Calculated properties

* Ga2AgLiSe4 in I-4: SG4 hole mass (harmonic mean over directions) 0.388 m_e